With r2SCAN, we obtain for orthorhombic Zn₃Sr₂ (Cmcm, No. 63) an average atomic basin volume of strontium from Bader analysis of 22.9 Å3 and an average atomic basin volume of zinc from Bader analysis of 30.9 Å3.